Si dangling bond (backed by two Si and one Ge) with P in place of the Si near the interface of SiO2 on Si0.5Ge0.5(001) strained to Si, 0.8 Å into the Si0.5Ge0.5 from interface 2 | HISS (remark: one site in one model; shallow levels aren't counted) | thermodynamically stable charge state for all Fermi levels in the Si0.5Ge0.5 gap 0.00 e
a Si dangling bond (backed by two Si and one Ge) with added Cl near the interface of HfO2/SiO2 on Si0.5Ge0.5(001) strained to Si, 0.6 Å into the Si0.5Ge0.5 from interface 1, the upper (001) face of Si0.5Ge0.5 against SiO2 | r²SCAN (remark: one site in one model; shallow levels aren't counted; a lower structure may be missing) | thermodynamically stable charge state for all Fermi levels in the Si0.5Ge0.5 gap 0.00 e